Compound & Space group & Case & Theory & Remark & Result \\
\hline
Bi at the coincidence interface of Cu(111) with Si-terminated 3C-SiC(111) & - & one solute atom per 0.72 nm², matched at 13:9 surface cells, rotated by 13.9°, SiC strained by -1.4% and -1.4% & DFT-PBEsol & not checked against measurements; an idealized interface, with no sites tried inside the SiC & energy change on moving the solute from a substitutional site in bulk Cu to the most stable segregation site -0.53 eV \\
rutile SnO2 & P42/mnm & Co on Sn's site, net spin 2 μB at charge +1 and 1 μB at charge 0 & HISS & the spin is unsure; a lower electronic state was found; such values missed their lab check & photon energy of vertical emission on electron capture at charge +1, if radiative 1.82 eV; vertical photoionisation energy for hole release from charge state +1 2.23 eV \\
clean β-Ga$_2$O$_3$(010) & - & reaction GaCl3(CO)* + 3 H* (on O) → Ga vacancy holding 3 H + GaCl3(CO)(g) at a top Ga atom (originally bonded to 3 O), simulation cell with a 1.37 nm² cross-section parallel to the surface & ωB97M-V//r2SCAN+rVV10 & not checked against measurements; a state may be metastable; the surface is metastable, as it has a lower form & ΔE$_{des}$ of the etch product 3.16 eV \\
wurtzite AlN & P63mc & B on Al's site next to Si on Al's site, charge 0, spin 1/2, about C1 symmetry, nucleus: Al with 4 N at 1.88 to 1.95 Å, 3.21 Å from the atom with the most spin & hybrid DFT (HSE06) & the isotropic part lacks core polarization & ²⁷Al isotropic hyperfine coupling constant 88.2 MHz; axial part b of the aluminum-27 hyperfine interaction (A∥ = A$_{iso}$ + 2b) 3.15 MHz \\
amorphous In-Ga-Zn oxide (In:Ga:Zn = 2:3:1) & - & O atom (bonded to 2 In and 1 Ga; 3.72 Å from the defect) at interstitial H (charge -1; as H on metal; nearest metals Ga at 1.5 Å, Ga at 2.4 Å, Ga at 2.8 Å, Ga at 3.1 Å and Ga at 3.3 Å) & DFT (r2SCAN) & not checked against measurements; a learned potential made the glass; usually not the lowest form at this charge; includes a lasting rearrangement of the glass; without the cell's charged background, about 0.2 eV higher per unit of positive charge; with the core hole its sign may differ & initial-state O 1s core-level binding energy shift relative to the O average in the defect-free film 0.26 eV; O 1s binding energy shift in the initial-state approximation, relative to the same atom without the defect 0.24 eV \\
a shorted capacitor of polar (Pca21) ZrO2 (001) between Mo(110) electrodes & - & 8 cation planes thick, bcc Mo strained to fit the film, abrupt single-domain model, polarization counted from cubic fluorite, with 1/2 O added for each outermost cation at its top interface, at the bottom electrode & r2SCAN+rVV10 & this method missed its lab check; includes any change in the interface's bonding & change in electron Schottky barrier height on polarization reversal (P away from minus toward the electrode) -0.05 eV; effective screening length of the electrodes -0.004 Å \\
HfSi$_2$ & Cmcm & free-standing 0.82 nm diameter [001] nanowire, periodic Hf$_4$Si$_8$ cell of 12 atoms, current parallel to the wire, at 300 K & DFT (r2SCAN) & not checked against measurements; magnetic here, unlike the bulk, perhaps spuriously; functionals differ widely on its moments; another spin state competes & conductance in the ballistic limit 2.99 G₀; Sharvin conductance per unit area 0.434 ×10¹⁵ S/m²; (G$_{bal}$/A)/(G$_{bal}$/A)_bulk 1.04; ratio of electrical conductivity to that of the bulk for a common constant relaxation time 0.643; ratio of majority-spin to total ballistic conductance 60 % \\
a free-standing (001) film of 6 cation layers cut from tetragonal (P42/nmc) HfO2 & - & indexed on a 3.6 × 3.6 × 5.2 Å cell, with 2 HF taken up on each face per 25 Å² cell & PBEsol on r2SCAN+rVV10 geometries & not checked against measurements; the bare film is only metastable; it may have no barrier to the lower form; only metastable & energy of adsorption on the initially bare film, per HF (negative when energetically favoured) -1.576 eV \\
4H-SiC & P63mc & Mg on Si's site next to interstitial C, 4H polytype, charge +1, Cs symmetry, local vibrational mode: the 6th highest of 8, mostly of atoms other than the defect's C and Mg, in a phonon gap & DFT (r2SCAN) & its lab check passed, but had no case like this & harmonic vibrational frequency 688 cm⁻¹; harmonic LVM frequency ω with ¹³C instead of ¹²C at one neighbour 1.52 Å from the defect C atom 670 cm⁻¹ \\
InAlP$_2$ (space group P-4m2) with 12.5% of the Al atoms replaced by Be (1.4×10²¹ cm⁻³) & - & ordered alloy, neutral dopants in a periodic supercell, undoped r2SCAN lattice parameters, without SOC & TASK on r2SCAN geometries & the same calculation in HSE06 missed its lab check & hole optical effective mass (undoped host, same hole concentration, jellium background) 0.684 m_0; unscreened plasma energy of the pristine host with as many holes and a uniform compensating background charge 1.66 eV \\
an O vacancy near the interface of monoclinic ZrO2(001) on amorphous SiO2 & - & 0.5 Å into the monoclinic ZrO2 from interface 2, at a site bonded to 1 Si + 2 Zr & hybrid DFT (HSE06) & one site in one model; a nearby site is lower; a lower state of another sort isn't counted; this method missed its lab check & U_eff (q = +1) -1.33 eV \\
amorphous InGaZnO4 with 6.9 OH per nm² & - & C atom (in a molecule with no bond to the surface; bonded to H, 2 C and Ru; one of 10 alike) of intact adsorbed RuCp2, coverage 0.86 per nm² & PBEsol ΔSCF on r2SCAN+rVV10 geometries & not checked against measurements; one small patch, and a learned potential made the glass; the surface is metastable, as it has a lower form & core-level C 1s binding-energy shift (relative to C bonded to H, 2 C and Ru in gaseous RuCp2) -0.55 eV \\
SiH3CH3 adsorbed on Ru/Si-terminated CsCl-type RuSi(110) precovered with 8.2 CH3 per nm² & - & 0.97 nm² of surface per periodic cell & optB88-vdW//rev-vdW-DF2 & a rough estimate, and no saddle; the path's top lies elsewhere & energy for the molecule to squeeze through the adlayer, with the gas-phase molecule as zero 0.26 eV \\
Au & Fm$\bar{3}$m & under [111] uniaxial tensile stress & DFT (r2SCAN) & not checked against measurements; approximate; only a few wavevectors were tested & Cauchy stress at the first lattice instability (elastic type) 3.17 GPa; tensile engineering strain at first instability 4.5 % \\
hydroxylated bixbyite In$_2$O$_3$(111) surface with 3.4 bridging OH groups per nm² & - & surface O atom (bonded to In, and to Si of the adsorbate; accepting an H bond from O; 0.6 Å above the adsorbate-free surface's top heavy atom) beside reacted SiMe3Cl (split into C3H9Si (on O) and Cl (on In)), 0.56 nm⁻² coverage & r2SCAN+rVV10 & other products may be lower & r(O-In) 2.07 Å; O–Si bond length to the adsorbate 1.64 Å; H···A distance as acceptor A in O–H···A 1.51 Å \\
BN & F$\bar{4}$3m & cleavage on the (111) plane, cleaved between atomic layers 1.56 Å apart, one surface B-terminated and the other N-terminated & PBEsol on rescaled r2SCAN geometries & not checked against measurements & maximum traction under rigid separation (estimated at the r2SCAN peak-traction opening) 98.4 GPa \\